When the loss of one H atom from adsorbed CHNC(CH₃)NC to the Ru(101̄5) surface, leaving CNC(CH₃)NC* and H* is calculated with rev-vdW-DF2 (remark: this method missed its lab check), the transition-state energy relative to the adsorbed reactant is 0.51 eV. When Li on Zn's site next to interstitial H in InGaZnO4 (P2/m) (Ga and Zn ordered in rows, charge +1, spin 1/2, about C1 symmetry, nucleus: Ga with 5 O at 1.85 to 2.10 Å, 1.98 Å from the atom with the most spin) is calculated with HSE, the ⁶⁹Ga quadrupole coupling constant is 23.8 MHz, the nuclear quadrupole coupling asymmetry η is 0.54, the ∫(ρ↑ − ρ↓) dV over the atom's Voronoi cell is -0.010 electrons, the l = 0 projected spin population in the atom's PAW sphere is -0.004 electrons, the site-projected net spin of p character (PAW sphere) is -0.008 electrons and the atomic d spin population ρd (PAW sphere) is -0.001 electrons. When the reaction SiHCl3(g) → SiHCl2* + Cl* (dissociative adsorption) at two neighbouring top atoms (bare Si and bare Si) on otherwise H-covered Si(111) (1.15 nm² cell) is calculated with r2SCAN+rVV10, the d(Si–Si) at the TS (bond formed) is 3.21 Å, the d(Cl–Si) at the TS (bond formed) is 2.46 Å, the TS bond length of the Si–Cl bond that is cleaved is 2.17 Å and the lower bound on the size of the imaginary frequency along the reaction coordinate at the TS is 106 cm^-1. When an N atom (in a molecule with no bond to the surface; bonded to H, C and N; donating an H bond to O) of intact adsorbed 1,2,4-triazole on amorphous SiO₂ surface at a coverage of 4.1 Si-CH₃ groups per nm² (0.69 nm⁻² coverage) is calculated with HSE06 ΔSCF on r2SCAN+rVV10 geometries (remark: its lab check passed, but had no case like this; one small patch, and a learned potential made the glass), the binding energy Eb of the nitrogen 1s level with respect to the vacuum level of the surface without adsorbates (calibrated to one measured line) is 405.77 eV. We ran r2SCAN ΔSCF on r2SCAN+rVV10 geometries on an N atom (in C2H10HfN3; bonded to 2 H and Hf; one of 2 alike) of the adsorbed product of the step N-Hf(NH2)(NMe2)2* + NH3 → N-Hf(NH2)2(NMe2)* + HNMe2 (earlier: Hf(NMe2)4 binds at N-H and loses NMe2 as HNMe2, then NH3 replaces the grafted group's NMe2 with NH2, releasing HNMe2) on β-Si3N4(0001) with 6.0 NH2 and 6.0 NH per nm² (coverage 0.67 per nm²) (remark: not checked against measurements; the product may have lower forms) and found that its N 1s binding energy shift relative to N bonded to 3 H in gas-phase NH₃ is -4.52 eV, its N 1s initial-state shift vs. N bound to 3 H in NH₃(g) is -1.97 eV and its final-state effect on the N 1s core-electron binding energy shift from N bonded to 3 H in gaseous NH₃ is -2.55 eV. When the reaction Ru(chd)(CO)3 → Ru(chd)(CO)2* + CO (Ru(chd)(CO)3 = tricarbonyl(1,3-cyclohexadiene)ruthenium) on amorphous TiO₂ with 4.1 OH/nm² (1.46 nm² surface unit cell, gas-phase pressure of 10 Pa) is calculated with transition-state theory on optB88-vdW//r2SCAN+rVV10 (remark: not checked against measurements; one patch of a glass that a learned potential made), the log10 of the desorption rate constant of the gaseous product in s⁻¹ at 250 °C is 13.0. We ran r2SCAN-D4//PBE0-D3(BJ) on the gas-phase reaction SeCl(OH) → SeCl + OH (remark: not checked against measurements) and found that its bond dissociation enthalpy, ΔH_298 is 265.6 kJ mol⁻¹. When NH₄⁺-assisted Si–Ge cleavage by aqueous HF₂⁻ in the Si(GeH₃)(OH)₂-GeH₃ model of SiGe (associative mechanism, 3 additional explicit waters, preformed etchant complex at 1 mol/L) is calculated with LC-ωPBE-D3(BJ)/SMD//B3LYP-D4 (remark: this method missed its lab check), the ΔG of the reactant complex vs. separated reactants (25 °C) is 14.6 kJ mol⁻¹, the Gibbs free energy of the first transition state (Si-F bond formation) relative to the separated reactants at 25 °C is 44.2 kJ mol⁻¹, the Gibbs energy change from the separated reactants to the first intermediate (adduct) at 25 °C is 37.5 kJ mol⁻¹, the Gibbs free energy of TS2 (Si–Ge bond cleavage) relative to the separated reactants at 25 °C is 60.9 kJ mol⁻¹, the Gibbs free energy of the second intermediate (bond cleaved, new group on the central atom) relative to the separated reactants at 25 °C is 49.4 kJ mol⁻¹ and the relative free energy of TS3 (3 H transfers, 25 °C, isolated reactants = 0) is 43.7 kJ mol⁻¹. We ran r2SCAN with HSE06 band edges on Au on the C site in 3C-silicon carbide (F4̄3m) (remark: an unsure finite-size correction; such peaks were too low in GaN) and found that its PL peak position for radiative hole capture by the +2 charge state is 1.04 eV. When trichloro(propyl)silane adsorbed on clean (110) facet of Mo (lateral cell area: 1.12 nm²) is calculated with transition-state theory on rev-vdW-DF2//r2SCAN+rVV10 (remark: this method missed its lab check on desorption), the Arrhenius Ea for molecular desorption at 250 °C is 0.80 eV, the log10 of the rate coefficient for molecular desorption in s⁻¹ at 150 °C is 8.0, the log10 of the rate coefficient for molecular desorption in s⁻¹ at 250 °C is 9.8, the log10 of the rate coefficient for molecular desorption in s⁻¹ at 350 °C is 11.1 and the log10 of the rate coefficient for molecular desorption in s⁻¹ at 450 °C is 11.9. When the conversion of adsorbed Rh(CH₃)(CO)₂ and adsorbed hydrogen into adsorbed Rh(CO)₂ and adsorbed CH₄ on Al/Rh-terminated RhAl(110) is calculated with r2SCAN+rVV10//rev-vdW-DF2 (remark: the same calculation in rev-vdW-DF2 missed its lab check), the Ea relative to separately adsorbed reactants is 0.87 eV. We ran CCSD(T)//ωB97X-D3(BJ) on the gas-phase dissociative electron attachment e⁻ + GeMe3(vinyl) → GeMe2(vinyl) + CH3⁻ (remark: not checked against measurements) and found that its thermodynamic threshold (T = 0 K) is 3.37 eV.